First-principles data

Formula	Symmetry	experiment	Method	Result
RbAuTe	Pmma	-	r2SCAN, of the electrons alone	refractive index 2.402
Tl2O	P42/mnm	Tl2O (anti-CdCl2 type, R-3m): formation enthalpy -179 kJ/mol	rev-vdW-DF2	formation energy -0.41 eV atom⁻¹